formula & case & method & remark & ΔE of dissociation at 0 K [eV] \\
\hline
gas-phase reaction GeH₂Br⁻ → GeHBr⁻ + H & - & ωB97M-V//ωB97X-D3(BJ) & not checked against measurements & 2.93 \\
the gas-phase dissociation 4-MeOC6H4NH2⁻ (in loosely held pieces) → C6H6NO (SMILES Nc1ccc([O])cc1) + CH3⁻ & parent molecule: 4-methoxyaniline & ωB97M-V//ωB97X-D3(BJ) & not checked against measurements; the ion is at best metastable & 1.76 \\
gas-phase dissociation SiMe3(CH2Ph)⁺ → SiMe2(CH2Ph) + CH3⁺ & - & ωB97M-V//ωB97X-D3(BJ) & not checked against measurements & 5.83 \\
unimolecular decomposition of the isolated IrH(CO)₃ cation to IrH(CO)₂ + CO⁺ & - & ωB97M-V//ωB97X-D3(BJ) & not checked against measurements & 7.82 \\